Calculated properties

| Crystal | Space group | System | Theory | Bader atomic charge at a single O site (distance to defect centre: 1.9 Å) [e] | Bader atomic charge at a single O site (distance to defect centre: 2.0 Å) [e] | Bader atomic charge at a single O site (distance to defect centre: 2.5 Å) [e] | Bader atomic charge at a single O site (distance to defect centre: 2.7 Å) [e] | Bader atomic charge at a single Hf site (distance to defect centre: 2.8 Å) [e] | O QTAIM charge (single atom, 3.0 Å from the defect centre, lower-valued of 2 site types there) [e] |
|---|---|---|---|---|---|---|---|---|---|
| monoclinic hafnium dioxide | P21/c, No. 14 | Y(Hf)–F(i), charge -2 | r²SCAN | -1.29 | -1.29 | -1.37 | -1.30 | 2.65 | -1.36 |